| formula | case | theory | mean partial charge from Bader analysis on the molybdenum attached to it before momentum transfer [e] | mean partial charge from Bader analysis on the oxygen attached to it before momentum transfer [e] | mean partial charge from Bader analysis on the sulfur attached to it before momentum transfer [e] |
|---|---|---|---|---|---|
| monolayer of MoS2, then modified (S replaced by O: 2.9 per nm²) | recoil ejection of MoO from the surface, kick along the outward normal to the group MoO as a whole with ligands that it shared with its neighbours, which has 4 Mo-S, 1 Mo-O and 2 O-Mo bonds to the surface and whose Mo lies 1.66 Å below the highest atom, 1.40 nm² cell at 0 K | DFT-r2SCAN | 1.25 | -0.94 | -0.55 |